Simulation summary

Crystal & Symmetry & System & Method & Remark & Result \\
\hline
SrBe2P2 & I4/mmm & - & DFT (r2SCAN) & - & electron effective mass m* 0.61 m_0 \\
tetragonal MgZrPd2(110) surface & No. 123 & 9.1 Å film & DFT (r2SCAN) & - & mean nearest-neighbour (NN) spacing 2.737 Å; film thickness (nucleus to nucleus) 7.108 Å; smallest interatomic separation 2.659 Å \\
monoclinic SrYO(001) surface & No. 12 & 7.8 Å film & HISS & doubtful: it includes the strain energy of another functional's geometry & surface energy σ 0.63 J/m2 \\
hexagonal Mg4Rh2SnGe & No. 187 & - & hybrid DFT (HSE06) & - & computed electronic band gap 0.00 eV \\
tetragonal Ti4FeNi & No. 123 & - & DFT (r2SCAN) & - & formation energy from the elements -0.19 eV per atom \\
La2Ni2Au & Cmmm & (100) surface, 7.8 Å film & r2SCAN+rVV10 & - & average DOS within approximately ±0.2 eV of the Fermi level 0.768 states/eV per atom \\
monoclinic Si4CSn2Ge & No. 8 & - & HISS & - & volume per atom 20.4 Å³/atom \\
stannite CZTS & - & tungsten on the tin site (W_Sn), 1 in 5 & DFT (r2SCAN) & - & substitutional energy 1.02 eV \\
triclinic ordered In0.625Ga0.375Sb & No. 1 & germanium on the gallium site (Ge_Ga) (site 3 of 3), 1 in 6 & DFT-LDA & doubtful: it includes the strain energy of another functional's geometry & substitutional energy 0.84 eV \\
orthorhombic Ag2Ga2Te3Se & No. 42 & - & DFT (PBEsol) & - & volume per atom 28.4 Å³/atom \\
cubic PaO2 (protactinium dioxide) & No. 225 & (110) surface plane, 7.6 Å film & DFT (r2SCAN) & - & surface energy σ 1.48 J/m2 \\
monoclinic FrPbSb & No. 12 & - & PET-MAD-S 1.6 (machine-learned potential) & - & arithmetic mean of the Voigt and Reuss shear moduli 7.15 GPa; aggregate Young's modulus Y (VRH) 18.14 GPa; Poisson's ratio (Voigt–Reuss–Hill average) 0.268; longitudinal sound speed in the polycrystalline material 1.837 km/s; v_t (polycrystal) 1.034 km/s; Debye temperature from elastic constants 95.81 K \\